Simulation summary

1. alpha-Ge, Sb–Si defect pair (Sb_Ge–Si_Ge), +1 charge state, lattice parameters fixed at experimental values: r2SCAN (remark: such values missed their lab check; one k-point can split like atoms by about 0.3 eV) initial-state Ge 2p binding-energy shift from the perfect crystal (mean over 3 atoms 3.0 Å from the defect's centre) 0.19 eV, initial-state Ge 2p binding-energy shift from the perfect crystal (mean over 3 atoms 3.3 Å from the defect's centre) 0.45 eV, initial-state Ge 2p binding-energy shift from the perfect crystal (mean over 5 atoms 4.2 Å from the defect's centre) 0.22 eV, initial-state Ge 2p binding-energy shift from the perfect crystal (mean over 2 atoms 4.3 Å from the defect's centre) 0.23 eV, initial-state Ge 2p binding-energy shift from the perfect crystal (mean over 3 atoms 5.0 Å from the defect's centre) 0.16 eV, initial-state Ge 2p binding-energy shift from the perfect crystal (mean over 3 atoms 5.2 Å from the defect's centre) 0.23 eV